compound, case, method, remark, result
isolated slab with 6 metal-atom layers built from bulk ferroelectric Pca21 ZrO2 in the (110) orientation, "polar axis c, bare", r2SCAN+rVV10, this method missed its lab check, percent change in the distance between cation planes 1 and 2 with respect to the bulk (counting inward from each surface and averaging the two) -18.4 %; percent change in the distance between cation planes 2 and 3 with respect to the bulk (counting inward from each surface and averaging the two) 9.5 %; percent change in the distance between cation planes 3 and 4 with respect to the bulk (counting inward from each surface and averaging the two) -9.7 %
a free-standing (010) film of 6 cation layers cut from antipolar orthorhombic (Pbca) Hf0.5Zr0.5O2, "indexed on a 10.0 × 5.2 × 5.1 Å cell, Hf and Zr in alternate planes, in-plane lattice relaxed, with areas as cut, bare", r2SCAN+rVV10, this method missed its lab check, interlayer relaxation between cation layers 1 and 2 relative to the bulk (numbered from the surface with the higher vacuum level) -4.3 %; interlayer relaxation between cation layers 2 and 3 relative to the bulk (numbered from the surface with the higher vacuum level) 0.1 %; interlayer relaxation between cation layers 3 and 4 relative to the bulk (numbered from the surface with the higher vacuum level) -0.5 %; interlayer relaxation between cation layers 4 and 5 relative to the bulk (numbered from the surface with the higher vacuum level) 0.4 %; interlayer relaxation between cation layers 5 and 6 relative to the bulk (numbered from the surface with the higher vacuum level) -3.3 %
free-standing (110) slab of monoclinic (P21/c) HfO2 with 8 cation layers, with 1 H2O taken up on each face per 38 Å² cell, r2SCAN+rVV10, not checked against measurements, percent change in the distance between cation planes 1 and 2 with respect to the bulk (counting inward from each surface and averaging the two) -11.1 %; percent change in the distance between cation planes 2 and 3 with respect to the bulk (counting inward from each surface and averaging the two) 4.7 %; percent change in the distance between cation planes 3 and 4 with respect to the bulk (counting inward from each surface and averaging the two) -3.1 %; percent change in the distance between cation planes 4 and 5 with respect to the bulk (counting inward from each surface and averaging the two) 1.9 %